Simulation summary

With OFR2, we obtain for KGaTe2 (space group C2/m) a density of states within about 0.4 eV of the Fermi energy of 0.310 states/eV per atom.
With optPBE-vdW, we obtain for a substitutional gold impurity at the silver site (next to 6 Ag and 6 Co) in Co5Ag3 (space group P1, No. 1) (site fraction 1/12) (remark: doubtful: it includes the strain energy of another functional's geometry) an energy of substitution of -0.32 eV.